Pb3O4 (space group Pbam), Se substituting for Pb (site 1 of 2), 1 in 12 by r2SCAN+rVV10 -> calculated largest energy gap near the Fermi level 1.308 eV, calculated energy gap between occupied and unoccupied states 1.308 eV [experiment: undoped Pb3O4 (red lead, P42/mbc): band gap 2.14 eV]
Sr2Cu3InGe4 (space group P-4m2) by PBEsol -> DOS near EF (about ±0.4 eV) 0.312 states/eV per atom
Zr4CoPt(100) surface (space group I422), slab thickness = 13.0 Å by PBEsol -> DOS near EF (about ±0.2 eV) 1.237 states/eV per atom
CrCo3 (space group Pm-3m) by r²SCAN (remark: doubtful: the cells may be in different spin or electronic states, so their differences needn't come from the stated change) -> DOS near EF (about ±0.2 eV) 1.198 states/eV per atom, spin polarisation in the vicinity of the Fermi level -19.56 %, largest local spin magnetic moment μ_spin 1.190 Bohr magnetons
Mg5Zn (space group P4/mmm) by HSE06 -> DOS near EF (about ±0.4 eV) 0.347 states/eV per atom
SrAuIn(010) surface (space group Pnma), slab thickness = 9.5 Å by PBEsol -> WF 3.36 eV
stannite Cu2CdSnTe4, P_Cu, substituted fraction x = 1/8 by PBEsol -> calculated energy gap between occupied and unoccupied states 0.000 eV
Ta4CuTe4Se4 (space group I-4m2), neutral v_Te, 26-atom host supercell, chemical potentials taken from the elemental phases by BEEF-vdW (remark: doubtful: it includes the strain energy of another functional's geometry) -> formation energy 1.86 eV
Nb2Sn(001) surface (space group I4/mmm), slab thickness = 13.6 Å by PBEsol -> WF 3.85 eV
WMoS2Se2, N_S (next to 2 Mo and 1 W) in a sheet, substituted fraction x = 1/12 by vdW-DF-cx (remark: doubtful: it includes the strain energy of another functional's geometry) -> substitution energy 1.56 eV
CoTeI (space group Pmmn), 2D slab, N = 3 layers by HSE06 -> DOS near EF (about ±0.2 eV) 0.217 states/eV per atom
HfZrNiGeSi (space group Cm) by PBEsol -> formation energy -0.91 eV atom⁻¹
NbRuGe(11-20) surface (space group P-6m2), slab thickness = 10.6 Å by HSE12 -> calculated electronic band gap 0.00 eV
SnGe2Se2Te (space group Cmc2_1) by PBEsol -> bulk modulus K 33 GPa
CaMo6Te6 (space group P-6), neutral v_Te (site 1 of 2), 26-atom host supercell, chemical potentials taken from the elemental phases by LDA (remark: doubtful: it includes the strain energy of another functional's geometry) -> formation energy 2.65 eV
KGdTe4(100) surface (space group P4/nbm), slab thickness = 13.5 Å by PET-OMat-S+D3(BJ) (machine-learned potential) -> surface energy σ 0.59 J/m2